With r2SCAN, we obtain for Y2SnSi2 in P4/mbm, #127 a computed bandgap energy of 0.0 eV.
With r2SCAN, we obtain for niobium oxytrifluoride in P2_12_12_1, #19 an elastic stiffness C11 of 50.7 GPa, an elastic stiffness C12 of 21.9 GPa, an elastic stiffness C13 of 11.5 GPa, an elastic stiffness C22 of 76.8 GPa, an elastic stiffness C23 of 27.7 GPa and an elastic stiffness C33 of 73.8 GPa.